DFT results

formula  space group  method  remark  theoretical band gap [eV]  measured
B1 PbSe  -  HSE06  -  0.73  band gap = 0.27 eV (halite)
tetragonal CuCdF4  I4/mcm, No. 140  r²SCAN+U  -  3.66  -
orthorhombic Sr5(BO3)3Br  C2221, No. 20  HSE06  -  5.63  -
orthorhombic BaYAgTe3  Cmcm, No. 63  HSE06+D3  -  1.20  -
monoclinic In2Ge2O7  -  HSE06  -  3.86  band gap = 4.43 eV
tetragonal Sr2Ca2P2O  I4/mmm, No. 139  HSE06  -  1.86  -
Li3MoO4  Pmmn  HSE06  -  0.00  -
rhombohedral TlSmS2  R-3m, No. 166  GW (G₀W₀@r²SCAN)  4f levels left out  2.75  -
orthorhombic ErSi  Cmcm, No. 63  r2SCAN  4f levels left out  0.00  -
orthorhombic CaCd2O3  Imm2, No. 44  HSE06  -  2.30  -
hexagonal antiperovskite Ba3SbN  P63/mmc  evGW0  -  1.53  -
rhombohedral MgCN2  R-3m, No. 166  DD-r²SCANH  -  6.64  -